| compound | space group | case | theory | remark | maximum zone-center phonon frequency (no LO-TO splitting) [1/cm] |
|---|---|---|---|---|---|
| intermetallic Cd5Zn | P-6m2 | - | GGA-PBEsol | without LO-TO splitting | 145 |
| Cu3Au-type Ir3Nb | - | +1% uniaxial strain along [110] | r2SCAN meta-GGA | without LO-TO splitting | 171 |
| CoTeI | Pmmn | at 2 GPa | rVV10 | without LO-TO splitting | 239 |
| YbPdAg4 | F-43m | on the lattice of YbPdCu4 | GGA-PBEsol | without LO-TO splitting | 470 |
| intermetallic Ti2AgAl3 | Cmmm | +0.75% biaxial strain in the (010) plane | r2SCAN meta-GGA | without LO-TO splitting | 333 |
| hafnium nickel silicide HfNi2Si2 | I4/mmm | - | PET-OMat-S (machine-learned potential) | without LO-TO splitting | 504 |
| intermetallic NbZnCu4 | F-43m | - | PET-OMat-S (machine-learned potential) | without LO-TO splitting | 359 |
| BAl2As2Sb | Pm | - | HSE06 hybrid DFT | without LO-TO splitting | 603 |